Relaxed structures from a DFT study of these cases:
- bis(ethylcyclopentadienyl)ruthenium adsorbed on bare cubic TaN(100), distorted
- the reaction Ru(EtCp)2 → Ru(EtCp)* + EtCp* (Ru(EtCp)2 = bis(ethylcyclopentadienyl)ruthenium) on bare cubic TaN(100), distorted
- the reaction Ru(EtCp)2 → C14H17Ru* + H* (by C-H scission, on the surface's metal atoms; Ru(EtCp)2 = bis(ethylcyclopentadienyl)ruthenium) on bare cubic TaN(100), distorted
- the reaction Ru(EtCp)2 → C14H17Ru* + H* (by C-H scission, with the H going to the surface's N; Ru(EtCp)2 = bis(ethylcyclopentadienyl)ruthenium) on bare cubic TaN(100), distorted

They can include metastable forms and reference structures, such as a clean host or a free molecule. Learned potentials proposed many of the starting structures, and made any amorphous part.

A slab (C14H18N48RuTa48), relaxed in r2SCAN+rVV10 with the first 32 atoms held:
129
Lattice="12.4087 0 0 0 12.4087 0 0 0 27.5" pbc="T T F"
N 0 0 6
N 3.102 0 6
N 6.204 0 6
N 9.306 0 6
Ta 1.551 1.551 6
Ta 4.653 1.551 6
Ta 7.755 1.551 6
Ta 10.858 1.551 6
N 0 3.102 6
N 3.102 3.102 6
N 6.204 3.102 6
N 9.306 3.102 6
Ta 1.551 4.653 6
Ta 4.653 4.653 6
Ta 7.755 4.653 6
Ta 10.858 4.653 6
N 0 6.204 6
N 3.102 6.204 6
N 6.204 6.204 6
N 9.306 6.204 6
Ta 1.551 7.755 6
Ta 4.653 7.755 6
Ta 7.755 7.755 6
Ta 10.858 7.755 6
N 0 9.306 6
N 3.102 9.306 6
N 6.204 9.306 6
N 9.306 9.306 6
Ta 1.551 10.858 6
Ta 4.653 10.858 6
Ta 7.755 10.858 6
Ta 10.858 10.858 6
N 4.639 1.365 8.144
N 10.841 1.354 8.135
N 1.583 1.738 8.108
N 7.813 1.72 8.109
Ta 3.297 3.103 8.111
Ta 9.498 3.103 8.131
N 1.585 4.465 8.107
N 7.812 4.485 8.104
N 4.649 4.833 8.148
N 10.849 4.847 8.116
Ta 9.131 6.219 8.146
N 4.648 7.561 8.129
N 10.857 7.569 8.142
N 1.607 7.921 8.108
N 7.781 7.945 8.104
Ta 3.292 9.3 8.132
Ta 9.505 9.297 8.109
N 1.611 10.685 8.107
N 7.792 10.665 8.107
N 4.63 11.049 8.126
Ta 2.919 0.009 8.153
Ta 6.336 0 8.213
Ta 6.134 3.1 8.213
Ta 12.309 3.099 8.223
Ta 0.142 6.208 8.219
Ta 2.929 6.192 8.155
Ta 6.349 6.202 8.239
Ta 6.106 9.304 8.233
Ta 12.34 9.304 8.21
N 10.843 11.036 8.154
Ta 0.133 12.4 8.212
Ta 9.126 12.397 8.151
Ta 1.468 1.546 10.207
Ta 4.799 1.647 10.248
Ta 7.65 1.607 10.225
Ta 10.974 1.63 10.228
Ta 1.469 4.648 10.207
Ta 7.652 4.582 10.224
Ta 10.971 4.559 10.216
Ta 7.682 7.726 10.235
Ta 1.448 7.823 10.228
Ta 4.758 7.844 10.229
Ta 1.45 10.787 10.225
Ta 4.763 10.77 10.228
Ta 7.664 10.871 10.206
N 9.291 0.003 10.33
Ta 4.798 4.533 10.254
N 3.087 6.203 10.333
N 9.309 6.191 10.295
Ta 11.007 7.859 10.25
N 9.342 9.318 10.337
Ta 11.017 10.746 10.255
N 3.09 12.402 10.333
N 3.13 3.093 10.382
N 9.327 3.092 10.413
N 3.125 9.306 10.422
N 6.169 0.001 10.603
N 6.148 6.183 10.566
N 12.382 6.205 10.585
N 12.381 12.402 10.594
N 6.264 9.309 10.747
N 0.069 3.092 10.759
N 6.239 3.095 10.947
N 0.039 9.305 10.961
H 10.745 4.404 12.59
H 8.647 9.23 13.002
C 7.67 7.206 13.11
H 6.616 7.434 13.051
C 8.745 8.162 13.115
C 8.244 5.905 13.313
H 0.083 6.023 13.324
C 9.972 7.441 13.286
H 7.692 4.975 13.374
C 9.665 6.044 13.423
H 10.955 7.887 13.357
C 10.642 4.927 13.567
C 12.023 5.344 14.041
H 0.264 4.474 14.146
H 10.219 4.153 14.215
H 11.961 5.853 15.005
Ru 8.697 7.148 15.038
H 8.356 3.83 15.667
H 6.636 8.572 16.537
C 8.591 3.699 16.725
H 10.488 4.731 16.745
C 7.533 7.99 16.679
C 8.864 8.501 16.741
H 9.152 9.538 16.659
H 6.754 5.899 16.814
C 7.598 6.571 16.826
H 9.061 2.723 16.854
C 9.747 7.394 16.924
C 8.972 6.19 16.98
H 10.823 7.449 17.009
C 9.506 4.813 17.22
H 7.649 3.686 17.274
H 9.68 4.686 18.295

A slab (C14H18N48RuTa48), relaxed in r2SCAN+rVV10 with the first 32 atoms held:
129
Lattice="12.4087 0 0 0 12.4087 0 0 0 27.5" pbc="T T F"
N 0 0 6
N 3.102 0 6
N 6.204 0 6
N 9.306 0 6
Ta 1.551 1.551 6
Ta 4.653 1.551 6
Ta 7.755 1.551 6
Ta 10.858 1.551 6
N 0 3.102 6
N 3.102 3.102 6
N 6.204 3.102 6
N 9.306 3.102 6
Ta 1.551 4.653 6
Ta 4.653 4.653 6
Ta 7.755 4.653 6
Ta 10.858 4.653 6
N 0 6.204 6
N 3.102 6.204 6
N 6.204 6.204 6
N 9.306 6.204 6
Ta 1.551 7.755 6
Ta 4.653 7.755 6
Ta 7.755 7.755 6
Ta 10.858 7.755 6
N 0 9.306 6
N 3.102 9.306 6
N 6.204 9.306 6
N 9.306 9.306 6
Ta 1.551 10.858 6
Ta 4.653 10.858 6
Ta 7.755 10.858 6
Ta 10.858 10.858 6
N 4.615 1.36 8.097
N 10.833 1.394 8.149
N 1.59 1.737 8.098
N 7.781 1.721 8.13
Ta 9.444 3.138 8.11
N 1.598 4.466 8.104
N 7.741 4.52 8.08
N 4.599 4.827 8.124
N 10.869 4.842 8.141
Ta 9.171 6.206 8.126
N 4.603 7.577 8.095
N 10.86 7.593 8.148
N 1.604 7.953 8.1
Ta 9.437 9.304 8.12
N 1.587 10.685 8.097
N 10.856 11.021 8.141
N 4.614 11.056 8.101
Ta 9.17 12.391 8.109
Ta 0.146 0.008 8.202
Ta 2.892 0.007 8.161
Ta 3.317 3.092 8.16
Ta 6.051 3.12 8.194
Ta 12.321 3.105 8.229
Ta 0.16 6.214 8.186
Ta 2.889 6.206 8.161
N 7.751 7.909 8.172
Ta 3.317 9.328 8.152
Ta 6.049 9.304 8.206
Ta 12.321 9.307 8.239
N 7.759 10.678 8.159
Ta 6.304 12.404 8.231
Ta 6.279 6.186 8.291
Ta 7.629 1.428 10.231
Ta 4.761 1.471 10.211
Ta 1.434 1.621 10.22
Ta 10.984 1.673 10.245
Ta 11.006 4.543 10.239
Ta 1.438 4.551 10.218
Ta 1.418 7.853 10.218
Ta 10.979 7.864 10.244
Ta 10.974 10.742 10.239
Ta 1.428 10.796 10.217
Ta 4.768 10.963 10.215
N 3.137 3.102 10.349
N 9.323 3.107 10.317
Ta 4.833 4.79 10.303
N 3.08 6.2 10.317
N 9.334 6.23 10.342
Ta 7.622 7.636 10.283
Ta 4.787 7.682 10.251
N 3.125 9.312 10.339
Ta 7.624 10.974 10.254
N 3.059 0.002 10.386
N 9.296 0.003 10.35
Ta 7.695 4.764 10.393
N 9.309 9.304 10.355
N 6.234 3.096 10.478
N 12.397 6.205 10.543
N 6.239 9.326 10.542
N 12.366 0.004 10.551
N 6.18 0.011 10.919
N 0.028 3.094 10.935
N 0.021 9.317 10.914
N 6.143 6.251 11.112
H 4.254 8.854 12.296
H 2.808 6.568 12.535
C 7.861 4.734 12.582
H 8.741 4.095 12.808
H 6.136 3.295 13.046
H 8.678 6.829 13.055
C 4.348 8.104 13.076
C 3.522 6.946 13.25
C 6.647 4.214 13.312
C 7.974 6.045 13.319
H 1.907 4.608 13.38
Ru 5.708 6.307 13.382
H 3.432 3.78 13.687
C 2.553 4.214 14.171
C 5.135 8.264 14.249
H 5.841 9.059 14.434
C 3.752 6.412 14.542
C 6.59 4.749 14.622
C 7.423 5.921 14.614
H 1.997 3.419 14.668
C 2.949 5.31 15.156
C 4.75 7.232 15.157
H 5.12 3.509 15.521
H 7.586 6.579 15.459
H 2.04 5.764 15.57
H 7.343 2.378 15.719
C 6.002 4.081 15.819
H 3.485 4.889 16.007
H 5.144 7.095 16.153
C 7.034 3.135 16.441
H 5.682 4.815 16.565
H 7.926 3.682 16.753
H 6.621 2.628 17.315

A slab (C14H18N48RuTa48), relaxed in r2SCAN+rVV10 with the first 32 atoms held:
129
Lattice="12.4087 0 0 0 12.4087 0 0 0 27.5" pbc="T T F"
N 0 0 6
N 3.102 0 6
N 6.204 0 6
N 9.306 0 6
Ta 1.551 1.551 6
Ta 4.653 1.551 6
Ta 7.755 1.551 6
Ta 10.858 1.551 6
N 0 3.102 6
N 3.102 3.102 6
N 6.204 3.102 6
N 9.306 3.102 6
Ta 1.551 4.653 6
Ta 4.653 4.653 6
Ta 7.755 4.653 6
Ta 10.858 4.653 6
N 0 6.204 6
N 3.102 6.204 6
N 6.204 6.204 6
N 9.306 6.204 6
Ta 1.551 7.755 6
Ta 4.653 7.755 6
Ta 7.755 7.755 6
Ta 10.858 7.755 6
N 0 9.306 6
N 3.102 9.306 6
N 6.204 9.306 6
N 9.306 9.306 6
Ta 1.551 10.858 6
Ta 4.653 10.858 6
Ta 7.755 10.858 6
Ta 10.858 10.858 6
N 4.645 1.361 8.144
N 10.852 1.359 8.14
N 1.593 1.733 8.105
N 7.812 1.72 8.112
Ta 3.305 3.097 8.113
Ta 9.501 3.099 8.127
N 1.599 4.47 8.106
N 7.815 4.482 8.103
N 4.645 4.836 8.137
N 10.85 4.844 8.133
N 4.646 7.554 8.114
N 10.853 7.577 8.142
N 1.61 7.926 8.109
N 7.774 7.947 8.102
Ta 9.496 9.304 8.104
N 1.614 10.687 8.108
N 7.771 10.666 8.09
N 4.641 11.051 8.116
Ta 9.142 12.398 8.15
Ta 2.919 0.008 8.156
Ta 6.342 0.004 8.234
Ta 6.128 3.097 8.21
Ta 12.326 3.102 8.221
Ta 0.146 6.208 8.201
Ta 2.921 6.197 8.155
Ta 6.353 6.2 8.235
Ta 9.139 6.219 8.155
Ta 3.293 9.303 8.151
Ta 6.083 9.3 8.237
Ta 12.345 9.31 8.212
N 10.85 11.035 8.155
Ta 0.142 12.402 8.204
Ta 1.457 1.598 10.216
Ta 4.791 1.639 10.249
Ta 7.655 1.602 10.225
Ta 10.983 1.649 10.241
Ta 4.788 4.548 10.242
Ta 1.453 4.61 10.214
Ta 7.655 4.588 10.211
Ta 10.977 4.553 10.231
Ta 7.669 7.704 10.238
Ta 1.463 7.839 10.226
Ta 4.734 7.831 10.214
Ta 11.038 7.881 10.244
Ta 1.463 10.779 10.227
Ta 4.742 10.792 10.219
Ta 7.696 10.918 10.196
N 3.093 0.003 10.329
N 9.304 0.01 10.347
N 3.088 6.201 10.325
N 9.303 6.188 10.332
N 9.35 9.314 10.326
Ta 11.032 10.748 10.254
N 3.135 3.098 10.398
N 9.327 3.1 10.411
N 3.134 9.312 10.462
N 6.164 0.01 10.616
N 12.395 0 10.571
N 6.144 6.179 10.566
N 12.392 6.209 10.558
N 6.262 9.318 10.622
N 0.044 3.103 10.851
N 6.238 3.101 10.914
N 0.042 9.31 10.97
H 9.078 7.752 12.446
H 7.533 10.924 12.491
C 8.108 7.853 12.922
H 9.173 10.377 12.922
H 7.386 5.721 13.106
H 11.797 5.122 13.33
H 10.085 5.572 13.309
C 8.146 10.444 13.292
C 7.267 6.764 13.358
C 7.605 9.073 13.515
C 10.942 5.377 13.961
C 6.218 7.318 14.147
H 11.533 7.441 14.176
C 6.425 8.727 14.243
H 8.459 12.368 14.219
C 8.065 11.386 14.485
H 10.71 4.502 14.569
H 5.409 6.763 14.597
C 11.258 6.598 14.818
H 5.794 9.417 14.783
H 7.034 11.518 14.818
Ru 8.17 7.684 15.083
H 8.644 10.986 15.319
H 12.141 6.385 15.433
C 10.145 7.027 15.724
H 10.501 9.227 15.91
H 9.039 5.132 16.18
C 9.912 8.365 16.186
C 9.15 6.194 16.331
C 8.308 7.011 17.147
C 8.783 8.357 17.061
H 8.36 9.212 17.566
H 7.463 6.672 17.726

A slab (C14H18N48RuTa48), relaxed in r2SCAN+rVV10 with the first 32 atoms held:
129
Lattice="12.4087 0 0 0 12.4087 0 0 0 27.5" pbc="T T F"
N 0 0 6
N 3.102 0 6
N 6.204 0 6
N 9.306 0 6
Ta 1.551 1.551 6
Ta 4.653 1.551 6
Ta 7.755 1.551 6
Ta 10.858 1.551 6
N 0 3.102 6
N 3.102 3.102 6
N 6.204 3.102 6
N 9.306 3.102 6
Ta 1.551 4.653 6
Ta 4.653 4.653 6
Ta 7.755 4.653 6
Ta 10.858 4.653 6
N 0 6.204 6
N 3.102 6.204 6
N 6.204 6.204 6
N 9.306 6.204 6
Ta 1.551 7.755 6
Ta 4.653 7.755 6
Ta 7.755 7.755 6
Ta 10.858 7.755 6
N 0 9.306 6
N 3.102 9.306 6
N 6.204 9.306 6
N 9.306 9.306 6
Ta 1.551 10.858 6
Ta 4.653 10.858 6
Ta 7.755 10.858 6
Ta 10.858 10.858 6
Ta 9.164 0.008 8.114
N 4.63 1.356 8.106
N 10.857 1.376 8.146
N 1.595 1.733 8.107
N 7.763 1.73 8.147
Ta 9.457 3.096 8.113
N 1.602 4.457 8.103
N 7.771 4.486 8.141
N 4.601 4.837 8.101
N 10.844 4.824 8.144
Ta 9.161 6.212 8.117
N 4.6 7.572 8.104
N 10.855 7.579 8.149
N 1.604 7.94 8.107
N 7.76 7.93 8.147
Ta 9.455 9.295 8.113
N 1.601 10.676 8.102
N 7.77 10.684 8.129
N 10.847 11.023 8.137
N 4.627 11.058 8.103
Ta 2.896 0.002 8.16
Ta 6.314 0.006 8.244
Ta 3.317 3.09 8.158
Ta 6.065 3.105 8.207
Ta 12.322 3.1 8.231
Ta 0.146 6.199 8.193
Ta 2.884 6.199 8.158
Ta 6.288 6.206 8.229
Ta 3.317 9.32 8.158
Ta 6.059 9.308 8.202
Ta 12.327 9.303 8.227
Ta 0.15 12.407 8.195
Ta 4.755 1.519 10.217
Ta 1.432 1.633 10.225
Ta 10.993 4.546 10.24
Ta 1.444 4.584 10.221
Ta 4.773 4.722 10.222
Ta 7.627 4.77 10.243
Ta 7.628 7.636 10.245
Ta 4.771 7.675 10.225
Ta 1.431 7.845 10.228
Ta 10.99 7.875 10.249
Ta 10.992 10.738 10.24
Ta 1.431 10.769 10.225
Ta 4.751 10.89 10.212
Ta 7.642 10.954 10.222
Ta 7.647 1.436 10.252
Ta 10.98 1.668 10.256
N 9.315 3.116 10.313
N 9.299 6.206 10.348
N 9.318 9.309 10.349
N 9.31 12.405 10.311
N 3.068 -0.001 10.353
N 3.141 3.11 10.383
N 3.07 6.207 10.36
N 3.141 9.297 10.383
N 12.382 6.209 10.549
N 12.389 12.407 10.532
N 6.245 3.103 10.575
N 6.236 9.297 10.561
N 6.139 12.402 10.811
N 0.042 3.12 10.919
N 6.177 6.202 10.922
N 0.02 9.309 10.953
H 7.778 10.652 12.545
H 9.27 3.183 12.984
C 9.363 2.12 13.138
C 8.282 1.182 13.236
C 10.593 1.381 13.21
H 11.587 1.807 13.204
H 7.227 1.421 13.25
C 10.263 0.001 13.418
C 8.839 12.278 13.444
H 10.978 11.608 13.53
C 8.06 11.014 13.56
H 9.685 9.585 13.677
H 7.101 11.218 14.042
C 8.795 9.872 14.243
H 8.155 8.992 14.317
H 7.141 3.508 14.698
Ru 9.457 1.174 15.075
H 9.107 10.166 15.247
C 6.85 3.784 15.713
H 5.833 4.177 15.681
H 7.505 4.594 16.037
H 6.235 1.81 16.331
H 9.701 3.708 16.499
C 6.94 2.584 16.649
C 8.303 1.973 16.743
C 9.561 2.652 16.673
H 11.665 1.904 16.85
C 10.606 1.695 16.856
C 10.003 0.416 17.049
C 8.587 0.586 16.977
H 7.846 12.217 17.086
H 10.526 11.896 17.217
H 6.625 2.887 17.655

A slab (C14H18N48RuTa48), relaxed in r2SCAN+rVV10 with the first 32 atoms held:
129
Lattice="12.4087 0 0 0 12.4087 0 0 0 27.5" pbc="T T F"
N 0 0 6
N 3.102 0 6
N 6.204 0 6
N 9.306 0 6
Ta 1.551 1.551 6
Ta 4.653 1.551 6
Ta 7.755 1.551 6
Ta 10.858 1.551 6
N 0 3.102 6
N 3.102 3.102 6
N 6.204 3.102 6
N 9.306 3.102 6
Ta 1.551 4.653 6
Ta 4.653 4.653 6
Ta 7.755 4.653 6
Ta 10.858 4.653 6
N 0 6.204 6
N 3.102 6.204 6
N 6.204 6.204 6
N 9.306 6.204 6
Ta 1.551 7.755 6
Ta 4.653 7.755 6
Ta 7.755 7.755 6
Ta 10.858 7.755 6
N 0 9.306 6
N 3.102 9.306 6
N 6.204 9.306 6
N 9.306 9.306 6
Ta 1.551 10.858 6
Ta 4.653 10.858 6
Ta 7.755 10.858 6
Ta 10.858 10.858 6
N 4.604 1.365 8.101
N 10.844 1.381 8.142
N 1.597 1.743 8.09
N 7.768 1.719 8.148
Ta 9.448 3.106 8.116
N 1.595 4.463 8.099
N 7.762 4.488 8.143
N 4.614 4.846 8.103
N 10.847 4.826 8.143
Ta 9.166 6.207 8.116
N 4.604 7.566 8.103
N 10.851 7.585 8.145
N 1.598 7.942 8.105
N 7.764 7.928 8.141
Ta 9.446 9.305 8.116
N 1.597 10.671 8.103
N 7.762 10.685 8.146
N 4.604 11.045 8.102
N 10.852 11.026 8.145
Ta 9.166 12.404 8.113
Ta 0.148 0.002 8.199
Ta 2.884 0.001 8.162
Ta 6.288 0.002 8.232
Ta 3.324 3.108 8.152
Ta 6.056 3.104 8.209
Ta 12.319 3.104 8.229
Ta 0.15 6.203 8.196
Ta 2.885 6.202 8.163
Ta 6.288 6.204 8.238
Ta 3.319 9.306 8.161
Ta 6.054 9.304 8.192
Ta 12.323 9.305 8.234
Ta 7.629 1.423 10.25
Ta 4.777 1.469 10.225
Ta 1.43 1.623 10.215
Ta 10.984 1.671 10.244
Ta 10.988 4.537 10.245
Ta 1.429 4.566 10.228
Ta 4.769 4.716 10.247
Ta 7.635 4.78 10.246
Ta 7.633 7.644 10.244
Ta 4.778 7.675 10.226
Ta 1.428 7.839 10.225
Ta 10.98 7.868 10.243
Ta 10.981 10.738 10.245
Ta 1.429 10.774 10.223
Ta 4.775 10.941 10.224
Ta 7.624 10.972 10.245
N 3.13 3.098 10.311
N 9.322 3.103 10.345
N 3.066 6.211 10.342
N 9.297 12.405 10.348
N 3.067 0.002 10.363
N 9.302 6.209 10.351
N 3.136 9.309 10.363
N 9.312 9.306 10.353
N 6.263 3.095 10.522
N 6.233 9.308 10.546
N 12.369 12.402 10.544
N 12.379 6.207 10.55
N 0.014 3.1 10.931
N 6.193 6.217 10.929
N 0.02 9.306 10.926
N 6.182 12.407 10.948
H 1.543 1.25 12.561
H 5.754 4.418 13.049
C 4.734 4.07 13.118
H 3.541 5.976 13.105
C 3.563 4.9 13.183
H 4.974 1.848 13.299
C 4.314 2.706 13.271
H 3.51 12.331 13.257
C 2.888 2.683 13.418
C 2.429 4.041 13.35
H 1.399 4.358 13.441
C 2.024 1.472 13.538
C 2.752 0.216 13.987
H 2.054 11.792 14.092
H 1.174 1.694 14.19
H 3.248 0.38 14.946
Ru 3.766 3.821 15.063
H 0.471 3.346 15.726
H 4.681 6.111 16.628
H 1.863 1.453 16.726
H 6.217 3.893 16.654
C 4.33 5.097 16.738
C 0.414 3.053 16.776
C 5.143 3.924 16.751
H 11.988 2.361 16.894
C 4.28 2.798 16.913
C 2.971 4.692 16.893
H 2.117 5.352 16.915
H 4.59 1.765 16.962
C 2.928 3.263 17.001
C 1.719 2.412 17.232
H 0.186 3.947 17.358
H 1.653 2.181 18.302

A slab (C14H18N48RuTa48), relaxed in r2SCAN+rVV10 with the first 32 atoms held:
129
Lattice="12.4087 0 0 0 12.4087 0 0 0 27.5" pbc="T T F"
N 0 0 6
N 3.102 0 6
N 6.204 0 6
N 9.306 0 6
Ta 1.551 1.551 6
Ta 4.653 1.551 6
Ta 7.755 1.551 6
Ta 10.858 1.551 6
N 0 3.102 6
N 3.102 3.102 6
N 6.204 3.102 6
N 9.306 3.102 6
Ta 1.551 4.653 6
Ta 4.653 4.653 6
Ta 7.755 4.653 6
Ta 10.858 4.653 6
N 0 6.204 6
N 3.102 6.204 6
N 6.204 6.204 6
N 9.306 6.204 6
Ta 1.551 7.755 6
Ta 4.653 7.755 6
Ta 7.755 7.755 6
Ta 10.858 7.755 6
N 0 9.306 6
N 3.102 9.306 6
N 6.204 9.306 6
N 9.306 9.306 6
Ta 1.551 10.858 6
Ta 4.653 10.858 6
Ta 7.755 10.858 6
Ta 10.858 10.858 6
N 7.711 1.718 8.047
Ta 9.208 0.065 8.147
N 4.712 1.342 8.099
N 1.504 1.758 8.063
Ta 9.46 3.048 8.128
N 1.604 4.435 8.085
N 7.781 4.483 8.148
N 4.581 4.807 8.116
N 10.785 4.838 8.088
Ta 9.121 6.238 8.12
N 4.601 7.575 8.103
N 1.61 7.929 8.122
N 7.759 7.957 8.146
Ta 3.324 9.319 8.146
Ta 9.492 9.288 8.117
N 1.631 10.694 8.1
N 7.83 10.693 8.118
N 10.858 11.018 8.118
N 4.633 11.073 8.128
Ta 0.141 0.011 8.198
Ta 2.944 0.043 8.176
N 10.911 1.413 8.158
Ta 3.286 3.049 8.158
Ta 6.059 3.1 8.221
Ta 12.237 3.114 8.157
Ta 0.124 6.192 8.218
Ta 2.896 6.19 8.176
Ta 6.284 6.208 8.211
N 10.862 7.564 8.156
Ta 6.081 9.322 8.183
Ta 12.339 9.294 8.215
Ta 6.372 12.404 8.274
Ta 1.559 1.456 10.154
Ta 4.718 1.613 10.207
Ta 10.963 4.58 10.166
Ta 1.499 4.713 10.177
Ta 4.755 4.756 10.225
Ta 7.585 4.82 10.249
Ta 4.765 7.699 10.226
Ta 7.624 7.679 10.244
Ta 1.424 7.818 10.243
Ta 10.993 10.744 10.224
Ta 1.447 10.76 10.199
Ta 4.734 10.897 10.217
Ta 7.658 10.922 10.209
N 9.394 3.043 10.296
Ta 10.971 7.845 10.255
N 9.421 0.002 10.351
Ta 7.801 1.478 10.351
N 12.393 3 10.449
N 3.111 3.137 10.42
N 3.062 6.239 10.427
N 9.284 6.215 10.365
N 3.132 9.305 10.38
N 9.318 9.304 10.36
N 12.344 0.05 10.486
N 6.248 3.13 10.521
N 3.095 12.369 10.454
N 6.148 0.035 10.644
N 12.358 6.207 10.62
N 6.233 9.33 10.598
N 0.018 9.302 10.937
Ta 10.815 1.539 10.963
N 6.177 6.234 10.96
C 8.107 1.545 12.55
H 1.166 2.011 12.555
H 8.953 3.681 12.823
H 7.058 1.666 12.904
H 1.288 4.319 12.892
H 0.46 11.781 12.87
H 11.967 4.598 13.142
H 8.632 11.781 13.145
C 8.95 2.652 13.172
C 8.761 0.431 13.351
C 0.608 1.564 13.37
C 0.285 0.182 13.561
Ru 10.81 1.379 13.584
C 0.536 4.635 13.63
H 0.754 5.671 13.891
C 0.257 2.292 14.552
C 9.16 2.354 14.553
C 9.022 0.925 14.66
C 0.568 3.724 14.848
C 12.117 0.06 14.85
H 7.423 4.358 15.235
H 1.563 3.769 15.31
H 9.921 4.189 15.29
H 11.742 11.554 15.283
C 12.119 1.344 15.46
H 9.162 0.348 15.566
C 9.305 3.358 15.649
H 12.278 4.091 15.605
C 7.934 3.889 16.078
H 11.725 1.578 16.439
H 7.301 3.078 16.442
H 9.819 2.923 16.51
H 8.033 4.629 16.874

A slab (C14H18N48RuTa48), relaxed in r2SCAN+rVV10 with the first 32 atoms held:
129
Lattice="12.4087 0 0 0 12.4087 0 0 0 27.5" pbc="T T F"
N 0 0 6
N 3.102 0 6
N 6.204 0 6
N 9.306 0 6
Ta 1.551 1.551 6
Ta 4.653 1.551 6
Ta 7.755 1.551 6
Ta 10.858 1.551 6
N 0 3.102 6
N 3.102 3.102 6
N 6.204 3.102 6
N 9.306 3.102 6
Ta 1.551 4.653 6
Ta 4.653 4.653 6
Ta 7.755 4.653 6
Ta 10.858 4.653 6
N 0 6.204 6
N 3.102 6.204 6
N 6.204 6.204 6
N 9.306 6.204 6
Ta 1.551 7.755 6
Ta 4.653 7.755 6
Ta 7.755 7.755 6
Ta 10.858 7.755 6
N 0 9.306 6
N 3.102 9.306 6
N 6.204 9.306 6
N 9.306 9.306 6
Ta 1.551 10.858 6
Ta 4.653 10.858 6
Ta 7.755 10.858 6
Ta 10.858 10.858 6
Ta 2.943 0.004 8.136
Ta 6.358 0.039 8.15
N 10.831 1.338 8.117
N 4.607 1.409 8.137
N 7.839 1.754 8.108
Ta 3.256 3.145 8.146
N 1.523 4.494 8.091
N 7.868 4.492 8.091
N 4.663 4.856 8.13
N 10.892 4.854 8.073
N 4.696 7.562 8.108
N 1.569 7.969 8.058
Ta 9.522 9.259 8.068
N 1.6 10.677 8.106
N 7.762 10.678 8.143
N 10.811 11.045 8.139
N 4.673 11.05 8.098
N 1.589 1.731 8.154
Ta 6.143 3.127 8.192
Ta 9.525 3.105 8.165
Ta 12.278 3.084 8.214
Ta 2.968 6.22 8.211
Ta 6.397 6.185 8.171
Ta 9.17 6.249 8.165
Ta 0.149 6.272 8.17
N 10.906 7.619 8.216
N 7.771 7.928 8.193
Ta 3.29 9.307 8.177
Ta 12.262 9.335 8.155
Ta 0.113 12.401 8.229
Ta 9.089 12.398 8.151
Ta 6.113 9.306 8.259
Ta 1.457 1.428 10.241
Ta 10.939 1.556 10.211
Ta 4.827 1.704 10.246
Ta 7.666 1.7 10.21
Ta 10.994 4.548 10.176
Ta 1.641 4.606 10.176
Ta 4.799 4.586 10.235
Ta 7.666 4.582 10.216
Ta 1.572 7.641 10.189
Ta 4.669 7.81 10.22
N 9.353 9.298 10.169
Ta 4.64 10.772 10.214
Ta 1.455 10.901 10.197
N 9.272 0.054 10.295
N 9.37 6.244 10.35
Ta 10.966 10.82 10.289
Ta 7.661 10.859 10.285
N 3.152 3.06 10.445
N 0.029 6.155 10.367
Ta 7.646 7.896 10.352
N 12.376 9.172 10.403
N 3.092 12.396 10.382
N 6.183 0.023 10.485
N 9.359 3.114 10.462
N 3.191 6.148 10.48
N 6.225 6.237 10.53
N 3.064 9.317 10.469
N 0.091 3.076 10.607
N 6.097 9.331 10.687
N 12.353 12.384 10.721
Ta 10.738 7.77 10.876
N 6.244 3.148 10.967
Ru 9.159 9.553 12.142
H 1.648 7.023 12.347
H 11.642 5.887 12.457
H 1.217 8.772 12.471
H 10.061 0.637 12.737
C 11.301 6.847 12.885
H 7.44 12.055 12.896
C 1.337 7.841 13.045
C 8.009 11.216 13.279
H 3.406 8.29 13.481
H 6.472 9.603 13.462
C 0.027 7.445 13.642
C 7.485 9.938 13.63
H 11.309 12.173 13.617
C 10.257 0.06 13.652
H 9.345 6.087 13.715
C 9.388 11.254 13.658
C 10.296 6.561 13.922
C 2.491 8.031 14.019
C 8.523 9.187 14.25
C 9.698 9.991 14.261
H 2.67 7.124 14.598
H 8.435 8.189 14.639
H 2.273 8.843 14.715
H 10.659 9.703 14.659
H 10.634 1.842 14.835
C 9.997 0.955 14.865
H 8.957 1.286 14.886
C 12.088 7.51 14.96
C 10.766 6.957 15.133
H 10.197 0.419 15.794
H 0.297 7.895 15.761
H 10.248 6.885 16.081
